Computed values

amorphous indium gallium zinc oxide with an atomic ratio of In:Ga:Zn = 4:2:3, O atom (bonded to 3 In and 1 Zn; to 2 In and 1 Zn without the defect; 3.58 Å from the defect) at interstitial H (charge -1; as a hydroxyl; nearest metals Zn at 2.5 Å, Zn at 2.5 Å, In at 2.6 Å, In at 2.9 Å and In at 3.0 Å) by r2SCAN (remark: not checked against measurements; a learned potential made the glass; it may ionize in a larger cell; metals trap two of the electrons, and in HSE06 such forms are almost never as stable as charge +1; without the cell's charged background, about 0.2 eV higher per unit of positive charge; with the core hole its sign may differ) → initial-state O 1s binding energy relative to the average for oxygen in the defect-free film -0.53 eV, O 1s binding energy shift in the initial-state approximation, relative to the same atom without the defect -0.66 eV